Formula  Symmetry  Functional  Remark  Result
SrMgNH  R3m  TPSS  -  conduction-band effective mass 0.49 m0
intermetallic Fe3PtCo2  Cmmm  PET-OMat-S (machine-learned potential)  without LO-TO splitting  maximum zone-center phonon frequency (no LO-TO splitting) 260 cm^-1
lanthanum nickel arsenide LaNiAs  I4_1md  DFT-r2SCAN  -  minimum optical phonon frequency ω_min at the Γ point (imaginary modes negative) 75.00 cm^-1
intermetallic Nb6MoZn  I4/mmm  DFT-r2SCAN  -  density of states within about 0.2 eV of the Fermi energy 1.054 states/eV per atom